Simulation summary

| crystal | space group | system | functional | remark | result |
|---|---|---|---|---|---|
| surface-hydroxylated bixbyite-structured In2O3(111) bearing 3.4 bridge-bonded OH per nm² | - | surface In atom (bonded to 5 O; 1.7 Å below the surface's top heavy atom; one of 3 alike) | r2SCAN on r2SCAN+rVV10 geometries | - | Bader charge of In (ground state) 1.87 e; Bader charge of In (with the core hole, counting its charge) 2.28 e |
| interstitial In atom in fluorinated silicate glass (SiOF) containing 7% F | - | charge +3, mean over cells' lowest sites | r²SCAN | the glass is a bond-switching model | Bader charge of In 2.10 e; net spin moment 0 μB |
| In interstitial in a-SiBCN with 8% H | - | charge +3, mean over cells' lowest sites | r²SCAN | the glass is a bond-switching model; the guest binds to a flaw of the glass in some cells | Bader charge of In 1.06 e; net spin moment 0 μB |
| wurtzite ZnO | P63mc | In on Zn's site next to a vacancy of Zn, charge -1, atom: In with 4 O at 1.99 to 2.20 Å, part of the defect | r²SCAN | - | Bader charge of In (ground state) 1.83 e |
| AlP | F-43m, no. 216 | indium replacing aluminum at the intrinsic stacking fault on the (111) plane, charge 0 | r2SCAN (VASP) | - | Bader charge of In (on the site nearest the fault plane) 0.9 e; shortest In-P distance (on the site nearest the fault plane) 2.519 Å; displacement of In off its site (on the site nearest the fault plane) 0.01 Å; Bader charge of In (far from the fault) 0.9 e; shortest In-P distance (far from the fault) 2.515 Å; displacement of In off its site (far from the fault) 0.00 Å |
| amorphous SiO2 with 4.1 OH groups/nm² | - | In atom (bonded to 3 O of the surface) of the adsorbed product of the step O-H* + (O)2InMe* → (O)3In* + CH4 (earlier: InMe3 binds at O-H and loses Me as CH4, then the grafted group loses Me as CH4 to another O-H), coverage 0.69 per nm² | r2SCAN on r2SCAN+rVV10 geometries | one small patch, and a learned potential made the glass; the surface is metastable, as it has a lower form; the product may have lower forms | Bader charge of In (ground state) 1.90 e; Bader charge of In (with the core hole, counting its charge) 2.35 e; adsorbate's gain of Bader electrons with the core hole (which overstates the charge transfer) 0.55 |
| InGaZnO4 | P2/m, no. 10 | O self-interstitial adjacent to substitutional W on the In site, Ga and Zn ordered in rows, charge +3, on the In site with 6 O at 2.17 to 2.23 Å and the O site with 1 Ga at 1.94 Å and 3 In at 2.21 to 2.23 Å, atom: In with 7 O at 2.13 to 2.63 Å, 3.4 Å from the defect | r²SCAN | - | Bader charge of In (ground state) 1.95 e; change in the Bader charge of In (from the perfect crystal) 0.01 e |
| In interstitial in a-Si2N2O | - | charge 0, mean over cells' lowest sites | r²SCAN | a learned potential made the glass; charge or spin leaves the guest in some cells; the guest binds to a flaw of the glass in some cells | Bader charge of In 0.71 e; net spin moment 1 μB |